Computed values

| Compound | Space group | System | Theory | Remark | ΔE<sub>sub</sub> [eV] |
|---|---|---|---|---|---|
| cubic K<sub>3</sub>Bi | - | substitutional Se impurity at the Bi site (SeBi), 1 in every 8 substituted | hybrid DFT (HSE06) | doubtful | -0.79 |
| LaRu2Ga2 | I4/mmm | Pt substituting for Ru, 1 in 10 | PET-MAD-S 1.6 (machine-learned potential) | - | -1.77 |
| cubic Laves phase NbCr<sub>2</sub> | - | substitutional Re impurity at the Cr site (ReCr), 1 in every 16 substituted | N12 | - | -0.20 |
| Sr<sub>2</sub>Cu<sub>2</sub>SSeF<sub>2</sub> | #99 | substitutional Zn impurity at the Cu site (ZnCu), 1 in every 8 substituted | DFT (r2SCAN) | - | 1.35 |